Simulation summary

## (112̄0) ordered In₀.₅Ga₀.₂₅Al₀.₂₅P surface (P3m1, No. 156), film 10.1 angstroms in thickness
GGA-PBE results
average distance from each atom to its closest neighbor: 2.427 Å
geometric slab thickness excluding atomic radii: 8.887 Å
minimum atomic pair distance r_min: 2.301 Å

## Te2Se (C2), (100) surface, 18.0 Å film
GGA-PBEsol results
average distance from each atom to its closest neighbor: 2.664 Å
geometric slab thickness excluding atomic radii: 16.43 Å
minimum atomic pair distance r_min: 2.585 Å